r2SCAN predicts that interstitial Ar in ScAl7N8 (Cm) (an ordered alloy) has a d_min(Ar–N), q = +1 of 2.10 Å and a d_min(Ar–Al), q = 0 of 2.16 Å.